Calculated properties

With transition-state theory on HSE06-D3(BJ)//r²SCAN+rVV10, we obtain for the reaction Ru(chd)(CO)2* + H2 → Ru(chd)(CO)2(H2) (which leaves the surface) on amorphous SiO2 with 4.1 OH per nm², carrying the product of Ru(chd)(CO)3 → Ru(chd)(CO)2* + CO (1.45 nm² cell, gas at 10 Pa) (remark: not checked against measurements; a higher saddle may lie on the way; one patch of a glass that a learned potential made; the precursor's own reaction is doubtful; the slab has a lower form) a log10 of the net rate per site in s⁻¹, ignoring competing reactions (150 °C) of 1.7, a log10 of the net rate per site in s⁻¹, ignoring competing reactions (250 °C) of 2.2, a log10 of the net rate per site in s⁻¹, ignoring competing reactions (350 °C) of 2.6 and a log10 of the net rate per site in s⁻¹, ignoring competing reactions (450 °C) of 2.9.